DFT results

According to DFT-r2SCAN, ordered AgAuSn₀.₅Ge₀.₅O₂ (space group P-1) (periodic 2/2 multilayer) has an avg. distance from Sn to its 2 NNs of 2.130 angstrom.